Formula, Case, Theory, Remark, Mean energy of reaction per molecule [eV], re-adsorption reaction energy of the least strongly bound molecule [eV]
amorphous Al2O3 with 7.2 OH per nm², "full inhibitor layer of benzotriazole (bound by benzotriazole + OH* → C6H4N3* + H2O), 1.11 nm² cell, 3.6 molecules per nm²", r²SCAN+rVV10, this method missed its lab check on layers' densities and losses; one patch of a glass that a learned potential made; the slab has a lower form, -0.47, -0.17
"amorphous Si3N4 film surface with NH2 and NH site densities of 4.3 and 4.3 nm⁻², respectively", "full inhibitor layer of hexafluoroacetylacetone (enol) (bound by Hhfac + NH2* → C5HO2F6* + NH3), 1.16 nm² supercell, coverage of 1.7 molecules/nm²", r²SCAN+rVV10, this method missed its lab check on layers' densities and losses; one patch of a glass that a learned potential made; the slab has a lower form, -0.69, -0.72
clean Mo(110) surface, "full inhibitor layer of (dimethylamino)dimethyl(octyl)silane (bound by SiMe2(nOct)(NMe2) → SiC12H28N* + ½ H2), 1.54 nm² supercell, coverage of 2.6 molecules/nm²", RPBE//r²SCAN+rVV10, r2SCAN+rVV10 missed its lab check on layers' densities and losses, 1.72, 2.90